Simulation summary

[r²SCAN+rVV10] CaAg4Cl6 in Cm, monoclinic: energy above the convex hull = 71 meV/atom, cohesive energy (E_coh) = 3.25 eV/atom, crystallographic density Dx = 4.53 g/cm3
[r²SCAN+rVV10] Th2H2SeS2 in R-3m, rhombohedral: energy above the convex hull = 43 meV/atom, cohesive energy (E_coh) = 5.41 eV/atom, crystallographic density Dx = 7.05 g/cm3, heat of formation with spin-orbit effects included = -1.662 eV/atom